Calculated properties

- intermetallic CaCu₅In (R3̄m): r²SCAN EFG tensor eigenvalue Vzz for In -3.49 ×10²¹ V/m², (Vxx − Vyy)/Vzz at the In site 0.00, In quadrupolar coupling constant CQ (absolute value) 65.1 MHz, highest-frequency In NQR line 10.8 MHz